Computed values

Q: What does ωB97M-V/SMD//B3LYP-D4 with no outer waters give for the aqueous species TeO2F4²⁻ (octahedral, S = 0)?
A: The Wiberg bond index (WBI) between Te and F is 0.40 and the Te–oxo Wiberg bond index is 0.98.

Q: What does DFT-PBEsol give for the band of the Si-H stretch of SiH bonded to three Si (2 modes per cell) at the reacting site before the step AsH3(g) → AsH2* + H* (at two bonded surface atoms (bare Si and bare Si)) on otherwise hydrogen-terminated Si(110) surface (simulation cell of 1.3 nm²)?
A: The average bond length for the stretching mode is 1.509 angstrom.

Task: estimate the r2SCAN with HSE06 band edges result for a Pt_i center in cubic Y2O3 (remark: a lower state may be missing).
Answer: no-phonon line energy for electron trapping by the defect in charge state +2 2.98 eV, structural relaxation energy after a defect of charge +2 captures an electron 1.62 eV and emission linewidth at 300 K for electron capture by the +2 charge state 0.80 eV

Task: estimate the HSE06 on r2SCAN geometries result for a Ga atom (bonded to 4 O; 3.69 Å from the defect) at an O vacancy (charge 0; the missing O was bonded to 1 In and 3 Zn; nearest metals Zn at 1.7 Å, Zn at 1.9 Å, In at 2.0 Å, Zn at 2.5 Å and Ga at 3.5 Å) in amorphous InGaZnO4 (remark: such values missed their lab check; a learned potential made the glass; it may ionize in a larger cell).
Answer: ⁷¹Ga QCC (C_Q) 18.6 MHz

Task: estimate the HSE06 ΔSCF on r2SCAN geometries result for a Zr_Al center in α-Al2O3 (charge +1, atom: O with 3 Al at 1.85 to 2.01 Å and 1 Zr at 1.98 Å, 2.0 Å from the defect) (remark: such values missed their lab check).
Answer: ΔBE(O 1s) vs. defect-free bulk 0.67 eV

Q: What does r2SCAN ΔSCF on HSE06 geometries give for an O atom (bonded to 1 Si at 1.64 Å and 2 Hf at 2.12 to 2.31 Å; 2.6 Å from the defect's centre; 0.2 Å into the amorphous SiO2 from the interface) at interstitial H (charge -1; 0.5 Å into the amorphous SiO2 from the interface) in a stack of amorphous SiO2 capped with amorphous HfO2 (remark: atoms' shifts narrowly missed their lab check; one small model of the interface; includes a wider rearrangement of the stack)?
A: The ΔBE (O 1s, same atom, with defect minus without) is 0.55 eV.

Task: estimate the rev-vdW-DF2 result for CH3 adsorbed on the Si-terminated CoSi2(111) surface (remark: this method missed its lab check on binding energies).
Answer: harmonic free energy of adsorption at 10 Pa and 200 °C -1.10 eV, harmonic free energy of adsorption at 10 Pa and 300 °C -0.86 eV and harmonic free energy of adsorption at 10 Pa and 400 °C -0.62 eV

Task: estimate the HSE06+D3(BJ)//r2SCAN+rVV10 result for a 2-atom Mn cluster on the bare GaN(10-10) surface (most favorable adsorption geometry found, cluster unreacted with the surface) (remark: the same calculation in r2SCAN+rVV10 missed its lab check).
Answer: Eb/n relative to isolated adatoms (positive = attractive) -0.01 eV, E_(N−1) + E1 − EN (adsorbed clusters and isolated adatom) -0.02 eV and E_bind per atom, free-atom reference (positive = stable) 2.23 eV